First-principles data

formula & space group & theory & result \\
\hline
RbCoPu$_2$S$_4$ & Cmcm, no. 63 & DFT-r2SCAN & rubidium electric field gradient (V$_{zz}$) -1.88 ×10²¹ V/m²; asymmetry parameter of the electric field gradient at Rb 0.37; absolute value of eQV_zz/h at the rubidium nucleus 6.08 MHz; max. NQR freq. (Rb) 3.11 MHz; cobalt electric field gradient (V$_{zz}$) -1.35 ×10²¹ V/m²; asymmetry parameter of the electric field gradient at Co 0.58 \\
CoGaAlO$_4$ & P4$_1$22, no. 91 & r²SCAN+U & effective hole mass parallel to the ab plane 11 m₀; m$_h$* along c 18 m₀ \\
chalcopyrite beryllium silicon nitride & - & DFT-r2SCAN & stiffness matrix element C$_{11}$ 389 GPa; stiffness matrix element C$_{12}$ 149 GPa; stiffness matrix element C$_{13}$ 161 GPa; stiffness matrix element C$_{33}$ 427 GPa; stiffness matrix element C$_{44}$ 256 GPa; stiffness matrix element C$_{66}$ 243 GPa \\
Li$_3$BaReN$_3$ & R-3, no. 148 & r²SCAN shifted to the HSE06 gap & refractive index extrapolated to infinite wavelength 2.97; high-frequency relative permittivity 8.84; index of refraction n for 589 nm light 2.74; optical anisotropy Δn in the long-wavelength limit 0.259; birefringence Δn at 589 nm 0.526; direct-transition absorption onset at α = 1 × 10⁴ cm⁻¹ 1.58 eV \\
Y$_5$AsSe$_5$ & C2/m, no. 12 & r²SCAN+rVV10 & width of the hyperbolic region 0.00 eV; avg. Im ε$_{inter}$ for λ from 800 to 2500 nm 4.3 \\
disilver selenide & Fm-3m, no. 225 & DFT-r2SCAN & position of the reflectivity dip 420 nm; reflectance at the dip minimum 23 % \\
Rb$_3$CaPb$_2$F$_9$ & P-3m1, no. 164 & DFT-r2SCAN & energy above the hull (EAH) 48 meV/atom; cohesive energy of the solid 4.19 eV/atom; volumetric mass density 4.77 g/cm³; formation enthalpy with spin-orbit coupling -2.948 eV/atom \\
Rh$_2$Ga$_3$ & P-3m1, no. 164 & DFT-r2SCAN & free-carrier plasma energy without interband screening 5.98 eV; unscreened plasma energy (minimum over polarisation directions) 5.39 eV; ħω of the lowest plasmon 15.01 eV; α$_s$ (opaque sample) 39 %; luminous transmittance of a 10 nm thick film 32 %; width of the hyperbolic region 0.00 eV \\
Cu2CdSiSe4 & I-42m & DFT-r2SCAN & Bader partial charge averaged over Cu sites 0.42 e; Bader partial charge averaged over Cd sites 0.82 e; Bader partial charge averaged over Si sites 2.09 e; Bader partial charge averaged over Se sites -0.94 e \\
HfRh$_4$In$_3$ & I4/mmm, no. 139 & DFT-r2SCAN & occupation n_5p per In atom 2.1; E$_F$-referenced center of mass of the occupied In 5p partial DOS -3.92 eV \\
FeRhPdCu & F-43m & DFT-HSE06 & calculated E$_g$ 0.00 eV \\
Ta$_4$VS$_8$ & P6$_3$/mmc, no. 194 & DFT-r2SCAN & occupation n_5d per Ta atom 4.0; occupation n_3d per V atom 3.7; E$_F$-referenced center of mass of the occupied V 3d partial DOS -2.13 eV; occupation n_3p per S atom 4.5; E$_F$-referenced center of mass of the occupied S 3p partial DOS -4.04 eV \\
RbScGeSe3 & P21/m & r²SCAN+rVV10 & average Bader volume per Rb atom 27.8 Å^3; average Bader volume per Sc atom 10.7 Å^3; average Bader volume per Ge atom 18.8 Å^3; average Bader volume per Se atom 35.5 Å^3 \\
In$_4$Sb$_3$Se & I-42m, no. 121 & r²SCAN+rVV10 & real part of the relative permittivity at 633 nm 13; imaginary part of the relative permittivity at 633 nm 3.3 \\
FeNb4S8 & P63/mmc & DFT-r2SCAN & electronic density of states at the Fermi level N(E$_F$) 0.35 per eV per atom \\
Ba2In4Ga3Bi & P-4m2 & DFT-r2SCAN & occupation n_6p per Bi atom 3.4; E$_F$-referenced center of mass of the occupied Bi 6p partial DOS -3.34 eV \\